Calculated properties

MoVC2 (Pmma), +1.5% biaxial strain in the (010) plane | DFT (PBEsol) | density of states within about 0.2 eV of the Fermi level 0.618 states/eV per atom
NbMo2C3 (P-62m), at 10 GPa | r2SCAN meta-GGA | density of states within about 0.2 eV of the Fermi level 0.340 states/eV per atom
L12 AuAg3 (Pm-3m) | revPBE | density of states within about 0.2 eV of the Fermi level 0.274 states/eV per atom | shear modulus (Hill average) 31.09 GPa | Young's modulus (Hill average) 84.79 GPa | elastic constant C11 125.2 GPa | elastic constant C12 92.89 GPa | elastic constant C44 48.05 GPa
anatase VO2 (I41/amd), on the lattice of TiO2 | DFT-LDA | density of states within about 0.2 eV of the Fermi level 0.771 states/eV per atom | spin polarisation near the Fermi level 97.29 % | largest spin moment on one atom 1.029 μB
Cu (Fm-3m) | DFT (PBEsol) | density of states within about 0.2 eV of the Fermi level 0.297 states/eV per atom | mean Fermi velocity 10.95 10⁵ m/s
TaAlN2 (P-3m1) | DFT (PBEsol) | density of states within about 0.2 eV of the Fermi level 0.220 states/eV per atom | mean Fermi velocity 5.159 10⁵ m/s
Bi2SbTe3 (P-3m1), -2.4% biaxial strain in the (0001) plane, other dimensions held | DFT (PBEsol) | density of states within about 0.2 eV of the Fermi level 0.538 states/eV per atom | energy relative to the unstrained cell 17.25 meV/atom | mean in-plane stress, positive in tension -3.863 GPa
TaTiSi2 (P2_1/m) | SCAN | density of states within about 0.2 eV of the Fermi level 0.501 states/eV per atom
CoFeB (Ima2) | DFT (PBEsol) | density of states within about 0.2 eV of the Fermi level 0.737 states/eV per atom | spin polarisation near the Fermi level -24.87 % | largest spin moment on one atom 1.943 μB
CoAgAl2 (P4/mmm), -3% biaxial strain in the (001) plane, other dimensions held | WC | density of states within about 0.2 eV of the Fermi level 0.357 states/eV per atom | spin polarisation near the Fermi level 14.87 % | largest spin moment on one atom 0.433 μB
Ta (Im-3m), +0.5% biaxial strain in the (001) plane | SCAN | density of states within about 0.2 eV of the Fermi level 1.299 states/eV per atom | mean Fermi velocity 6.250 10⁵ m/s
CoPd3Ni2Si3 (P3m1) | DFT-LDA | density of states within about 0.2 eV of the Fermi level 0.430 states/eV per atom
TaVRe2 (P2/m), on the lattice of TaNbRe2 | rev-vdW-DF2 | density of states within about 0.2 eV of the Fermi level 0.621 states/eV per atom | mean Fermi velocity 5.103 10⁵ m/s
IrRh (P4/mmm), -1.5% biaxial strain in the (001) plane | DFT (PBE) | density of states within about 0.2 eV of the Fermi level 1.143 states/eV per atom | mean Fermi velocity 5.977 10⁵ m/s | energy relative to the unstrained cell 11.72 meV/atom | mean in-plane stress, positive in tension -8.852 GPa
Nb4CP3 (Pmmm), at 5 GPa | DFT (PBEsol) | density of states within about 0.2 eV of the Fermi level 0.552 states/eV per atom
Fe4Ni (R-3m) | r2SCAN meta-GGA | density of states within about 0.2 eV of the Fermi level 0.814 states/eV per atom | spin polarisation near the Fermi level -67.69 % | largest spin moment on one atom 2.968 μB
NbWTe4, sheet | r2SCAN meta-GGA | density of states within about 0.2 eV of the Fermi level 0.571 states/eV per atom
Au3CuIn2 (P-6m2), at 12 GPa | DFT (PBEsol) | density of states within about 0.2 eV of the Fermi level 0.185 states/eV per atom
PtPdSi2 (Pmn21) | DFT (PBEsol) | density of states within about 0.2 eV of the Fermi level 0.228 states/eV per atom
TiRuNiAl (P4mm) | DFT (PBE) | density of states within about 0.2 eV of the Fermi level 0.379 states/eV per atom | mean Fermi velocity 3.861 10⁵ m/s
HfTi2N3 (I4/mmm), +2.25% biaxial strain in the (001) plane, other dimensions held | DFT (PBE) | density of states within about 0.2 eV of the Fermi level 0.413 states/eV per atom | energy relative to the unstrained cell 20.89 meV/atom | mean in-plane stress, positive in tension 13.49 GPa
Ni3Zn2Al (P4/mmm), +2.4% uniaxial strain along [110] | DFT (PBE) | density of states within about 0.2 eV of the Fermi level 0.541 states/eV per atom | energy relative to the unstrained cell 0.960 meV/atom | uniaxial stress, positive in tension 0.452 GPa
Ti2Ru3Al3 (P-4m2), +1.6% biaxial strain in the (100) plane | DFT (PBE) | density of states within about 0.2 eV of the Fermi level 0.520 states/eV per atom | energy relative to the unstrained cell 2.657 meV/atom | mean in-plane stress, positive in tension 1.845 GPa
La5N4Sb (C2/m) | vdW-DF-cx | density of states within about 0.2 eV of the Fermi level 0.186 states/eV per atom
In3AlP3As (Amm2) | DFT-LDA | density of states within about 0.2 eV of the Fermi level 0.523 states/eV per atom
SnSSe (R3m) | optB88-vdW | density of states within about 0.2 eV of the Fermi level 0.410 states/eV per atom | mean Fermi velocity 5.394 10⁵ m/s
orthorhombic PtSi (Pnma), +1% uniaxial strain along [100] | DFT (PBEsol) | density of states within about 0.2 eV of the Fermi level 0.237 states/eV per atom | energy relative to the unstrained cell 0.984 meV/atom | uniaxial stress, positive in tension 2.056 GPa
PtNiGe2 (Pmn21) | DFT (PBEsol) | density of states within about 0.2 eV of the Fermi level 0.315 states/eV per atom
ReWSe2Te2 (P-6m2) | DFT (PBE) | density of states within about 0.2 eV of the Fermi level 0.426 states/eV per atom
FeMn2CGa (P4/mmm) | DFT (PBE) (remark: doubtful) | density of states within about 0.2 eV of the Fermi level 0.922 states/eV per atom
La2NiGeO6 (P4/mmm) | AM05 | density of states within about 0.2 eV of the Fermi level 0.139 states/eV per atom | spin polarisation near the Fermi level -20.94 %
NaTl (Fd-3m) | PW91 | density of states within about 0.2 eV of the Fermi level 0.397 states/eV per atom | mean Fermi velocity 6.636 10⁵ m/s